| formula | space group | system | method | remark | E_strained − E_unstrained [meV per atom] | uniaxial normal stress (compression negative) [GPa] |
|---|---|---|---|---|---|---|
| Sr2Li2CoO2S2 | I4/mmm, tetragonal | +1.5% axial strain along [001] at fixed cross-section | MACE-MPA-0 (machine-learned potential) | doubtful: it relaxed to a cell whose proportions differ from the given one's by over 8% | 1.151 | 1.498 |